Crystal	Space group	Theory	Single-crystal elastic constant C11 [GPa]	Single-crystal elastic constant C12 [GPa]	Single-crystal elastic constant C13 [GPa]	Single-crystal elastic constant C22 [GPa]	Single-crystal elastic constant C23 [GPa]	Single-crystal elastic constant C33 [GPa]
Co5Ni	C2/m	DFT-r2SCAN	343	179	102	284	177	336